TaWMo₂N₄ (Amm2) by PET-OMat-S (machine-learned potential) -> polycrystalline shear modulus in the Voigt-Reuss-Hill approximation 166.0 GPa, Young's modulus E in the Hill approximation 431.6 GPa, VRH Poisson's ratio 0.300, longitudinal sound velocity v_l (polycrystalline) 6.898 km/s, transverse acoustic velocity v_T in polycrystalline form 3.688 km/s, θ_D from elastic constants 561.5 K
Ag₂SnGeBr₆ (R3) by DFT-PBEsol -> polycrystalline shear modulus in the Voigt-Reuss-Hill approximation 3.45 GPa, Young's modulus E in the Hill approximation 9.69 GPa, elastic constant C11 18.82 GPa, elastic constant C12 14.41 GPa, elastic constant C13 15.89 GPa
Sr₂CaCu (P4mm) by DFT-PBEsol -> polycrystalline shear modulus in the Voigt-Reuss-Hill approximation 11.93 GPa, Young's modulus E in the Hill approximation 29.99 GPa, elastic constant C11 46.06 GPa, elastic constant C12 5.14 GPa, elastic constant C13 11.80 GPa, elastic constant C33 35.74 GPa
Ta₄NbMoC₃ (P3m1) by DFT-PBEsol -> polycrystalline shear modulus in the Voigt-Reuss-Hill approximation 142.1 GPa, Young's modulus E in the Hill approximation 362.1 GPa, elastic constant C11 488.9 GPa, elastic constant C12 160.0 GPa, elastic constant C13 150.8 GPa, elastic constant C33 501.7 GPa
Mg3Y4Al (P4/mmm) by MACE-MPA-0 (machine-learned potential) -> polycrystalline shear modulus in the Voigt-Reuss-Hill approximation 28.07 GPa, Young's modulus E in the Hill approximation 69.89 GPa, elastic constant C11 65.43 GPa, elastic constant C12 36.12 GPa, elastic constant C13 36.73 GPa, elastic constant C33 61.33 GPa
CuAg (P6/mmm) by PET-OMat-S (machine-learned potential) -> polycrystalline shear modulus in the Voigt-Reuss-Hill approximation 28.15 GPa, Young's modulus E in the Hill approximation 76.32 GPa, elastic constant C11 139.9 GPa, elastic constant C12 80.86 GPa, elastic constant C13 53.00 GPa, elastic constant C33 142.0 GPa
HfNbCSb (P6₃mc) by PET-OMat-S (machine-learned potential) -> polycrystalline shear modulus in the Voigt-Reuss-Hill approximation 73.74 GPa, Young's modulus E in the Hill approximation 190.7 GPa, elastic constant C11 234.0 GPa, elastic constant C12 96.54 GPa, elastic constant C13 126.2 GPa, elastic constant C33 218.7 GPa
TaNbCrRu (P4mm) by MACE-MPA-0 (machine-learned potential) -> polycrystalline shear modulus in the Voigt-Reuss-Hill approximation 92.97 GPa, Young's modulus E in the Hill approximation 248.1 GPa, elastic constant C11 426.1 GPa, elastic constant C12 160.2 GPa, elastic constant C13 164.0 GPa, elastic constant C33 420.5 GPa
Ta₃Mo₂Co (P4/mmm) by EAM (force field) -> polycrystalline shear modulus in the Voigt-Reuss-Hill approximation 72.85 GPa, Young's modulus E in the Hill approximation 194.4 GPa, elastic constant C11 264.7 GPa, elastic constant C12 164.1 GPa, elastic constant C13 159.1 GPa, elastic constant C33 267.3 GPa
Sc₂B₃C (Imm2) by PET-OMAD-S (machine-learned potential) -> polycrystalline shear modulus in the Voigt-Reuss-Hill approximation 203.7 GPa, Young's modulus E in the Hill approximation 456.3 GPa, VRH Poisson's ratio 0.120, longitudinal sound velocity v_l (polycrystalline) 10.84 km/s, transverse acoustic velocity v_T in polycrystalline form 7.119 km/s, θ_D from elastic constants 1106 K
SrPbSeO6 (P312) by PET-OMat-S (machine-learned potential) -> polycrystalline shear modulus in the Voigt-Reuss-Hill approximation 40.19 GPa, Young's modulus E in the Hill approximation 103.7 GPa, elastic constant C11 181.0 GPa, elastic constant C12 89.93 GPa, elastic constant C13 39.24 GPa, elastic constant C33 100.1 GPa
Sb₂SO₆ (C2/c) by MACE-MPA-0+D3(BJ) (machine-learned potential) -> polycrystalline shear modulus in the Voigt-Reuss-Hill approximation 19.92 GPa, Young's modulus E in the Hill approximation 50.64 GPa, VRH Poisson's ratio 0.272, longitudinal sound velocity v_l (polycrystalline) 3.587 km/s, transverse acoustic velocity v_T in polycrystalline form 2.009 km/s, θ_D from elastic constants 276.9 K
Ba₂MgS₃ (Immm) by PET-OMAD-S (machine-learned potential) -> polycrystalline shear modulus in the Voigt-Reuss-Hill approximation 23.49 GPa, Young's modulus E in the Hill approximation 60.60 GPa, VRH Poisson's ratio 0.290, longitudinal sound velocity v_l (polycrystalline) 4.423 km/s, transverse acoustic velocity v_T in polycrystalline form 2.405 km/s, θ_D from elastic constants 266.5 K
Ir₆Zn₃AlGa₂ (Immm) by SevenNet-l3i5 (machine-learned potential) -> polycrystalline shear modulus in the Voigt-Reuss-Hill approximation 46.01 GPa, Young's modulus E in the Hill approximation 128.4 GPa, highest Γ-point phonon frequency of the simulation cell 298.0 cm-1, excess enthalpy over a mechanical mixture of Fm3̄m Ir₂ZnGa and Fm3̄m Ir₂ZnAl -2.679 meV per atom, VRH Poisson's ratio 0.395, longitudinal sound velocity v_l (polycrystalline) 4.208 km/s
CsYW₂O₈ (P3̄m1) by DFT-PBEsol -> polycrystalline shear modulus in the Voigt-Reuss-Hill approximation 13.35 GPa, Young's modulus E in the Hill approximation 33.57 GPa, elastic constant C11 61.72 GPa, elastic constant C12 28.29 GPa, elastic constant C13 9.98 GPa
In₃AlP₂Sb₂ (P3m1) by MACE-MPA-0 (machine-learned potential) -> polycrystalline shear modulus in the Voigt-Reuss-Hill approximation 18.81 GPa, Young's modulus E in the Hill approximation 50.57 GPa, elastic constant C11 77.57 GPa, elastic constant C12 42.86 GPa, elastic constant C13 35.86 GPa, elastic constant C33 103.7 GPa
Ga₄PAsSb₂ (Pmm2) by PBEsol+D4+SOC -> polycrystalline shear modulus in the Voigt-Reuss-Hill approximation 37.21 GPa, Young's modulus E in the Hill approximation 93.82 GPa, VRH Poisson's ratio 0.261, empirical-model Hv 5.619 GPa, longitudinal sound velocity v_l (polycrystalline) 4.617 km/s, transverse acoustic velocity v_T in polycrystalline form 2.627 km/s
TiTa₂Al₄ (I4/mmm) by DFT-PBEsol -> polycrystalline shear modulus in the Voigt-Reuss-Hill approximation 90.26 GPa, Young's modulus E in the Hill approximation 222.2 GPa, elastic constant C11 225.7 GPa, elastic constant C12 106.0 GPa, elastic constant C13 78.91 GPa, elastic constant C33 259.9 GPa
CaCu₄In (F4̄3m) by PET-OMAD-S (machine-learned potential) -> polycrystalline shear modulus in the Voigt-Reuss-Hill approximation 43.08 GPa, Young's modulus E in the Hill approximation 111.8 GPa, elastic constant C11 137.9 GPa, elastic constant C12 69.20 GPa, elastic constant C44 50.11 GPa, VRH Poisson's ratio 0.298
Au5Pb (R32) by EAM (force field) -> polycrystalline shear modulus in the Voigt-Reuss-Hill approximation 6.93 GPa, Young's modulus E in the Hill approximation 20.38 GPa, elastic constant C11 118.0 GPa, elastic constant C12 113.6 GPa, elastic constant C13 109.5 GPa, elastic constant C33 182.9 GPa
Ga₄PAs₂Sb (Pmm2) by DFT-PBEsol -> polycrystalline shear modulus in the Voigt-Reuss-Hill approximation 41.63 GPa, Young's modulus E in the Hill approximation 103.5 GPa, VRH Poisson's ratio 0.243, empirical-model Hv 6.286 GPa, longitudinal sound velocity v_l (polycrystalline) 4.870 km/s
ZrAuCu₄ (P6/mmm) by SevenNet-l3i5 (machine-learned potential) -> polycrystalline shear modulus in the Voigt-Reuss-Hill approximation 32.73 GPa, Young's modulus E in the Hill approximation 90.01 GPa, elastic constant C11 184.8 GPa, elastic constant C12 109.5 GPa, elastic constant C13 81.45 GPa, elastic constant C33 169.8 GPa
Ca₄Au₄As₃P (Fmm2) by PET-OMAD-S (machine-learned potential) -> polycrystalline shear modulus in the Voigt-Reuss-Hill approximation 30.03 GPa, Young's modulus E in the Hill approximation 78.67 GPa, highest Γ-point phonon frequency of the simulation cell 320.3 cm-1, excess enthalpy over a mechanical mixture of P6̄m2 CaAuAs and P6̄m2 CaAuP 0.074 meV per atom, VRH Poisson's ratio 0.310, longitudinal sound velocity v_l (polycrystalline) 3.770 km/s
Co2HfSi2 (I4/mmm), at 6 GPa by PET-OMAD-S (machine-learned potential) -> polycrystalline shear modulus in the Voigt-Reuss-Hill approximation 112.7 GPa, Young's modulus E in the Hill approximation 288.4 GPa, elastic constant C11 326.2 GPa, elastic constant C12 166.6 GPa, elastic constant C13 153.2 GPa, elastic constant C33 365.7 GPa
InAlB₂P₄ (Pmm2) by PET-OMat-S (machine-learned potential) -> polycrystalline shear modulus in the Voigt-Reuss-Hill approximation 57.99 GPa, Young's modulus E in the Hill approximation 145.7 GPa, VRH Poisson's ratio 0.256, empirical-model Hv 8.756 GPa, longitudinal sound velocity v_l (polycrystalline) 7.098 km/s, transverse acoustic velocity v_T in polycrystalline form 4.064 km/s
ZrTi₂AlIn₂ (I4/mmm) by PET-OMat-S (machine-learned potential) -> polycrystalline shear modulus in the Voigt-Reuss-Hill approximation 50.07 GPa, Young's modulus E in the Hill approximation 127.4 GPa, elastic constant C11 136.5 GPa, elastic constant C12 81.74 GPa, elastic constant C13 65.78 GPa, elastic constant C33 138.9 GPa
MgCd₅Se₂Te₄ (P3m1) by PET-OMat-S (machine-learned potential) -> polycrystalline shear modulus in the Voigt-Reuss-Hill approximation 13.27 GPa, Young's modulus E in the Hill approximation 35.54 GPa, elastic constant C11 55.36 GPa, elastic constant C12 29.87 GPa, elastic constant C13 24.83 GPa, elastic constant C33 62.61 GPa
TiRhCu (C2/c) by MACE-MPA-0 (machine-learned potential) -> polycrystalline shear modulus in the Voigt-Reuss-Hill approximation 43.31 GPa, Young's modulus E in the Hill approximation 119.8 GPa, VRH Poisson's ratio 0.384, longitudinal sound velocity v_l (polycrystalline) 5.226 km/s, transverse acoustic velocity v_T in polycrystalline form 2.271 km/s, θ_D from elastic constants 315.9 K
CsBaSrO₆I (R3) by SevenNet-0 (machine-learned potential) -> polycrystalline shear modulus in the Voigt-Reuss-Hill approximation 20.24 GPa, Young's modulus E in the Hill approximation 53.56 GPa, elastic constant C11 78.63 GPa, elastic constant C12 30.80 GPa, elastic constant C13 36.60 GPa, elastic constant C33 90.29 GPa
In₆N₅As (P31m) by GFN1-xTB (tight binding) -> polycrystalline shear modulus in the Voigt-Reuss-Hill approximation 23.06 GPa, Young's modulus E in the Hill approximation 62.37 GPa, elastic constant C11 102.8 GPa, elastic constant C12 52.38 GPa, elastic constant C13 52.21 GPa, elastic constant C33 115.0 GPa
Al₂Sc₃N₅ (C2/m) by PET-MAD-S 1.6 (machine-learned potential) -> polycrystalline shear modulus in the Voigt-Reuss-Hill approximation 171.7 GPa, Young's modulus E in the Hill approximation 404.7 GPa, VRH Poisson's ratio 0.178, longitudinal sound velocity v_l (polycrystalline) 10.16 km/s, transverse acoustic velocity v_T in polycrystalline form 6.359 km/s, θ_D from elastic constants 964.0 K
Ga₂CO (R3̄m) by DFT-PBEsol -> polycrystalline shear modulus in the Voigt-Reuss-Hill approximation 69.20 GPa, Young's modulus E in the Hill approximation 183.1 GPa, elastic constant C11 287.3 GPa, elastic constant C12 154.7 GPa, elastic constant C13 79.55 GPa, elastic constant C33 348.5 GPa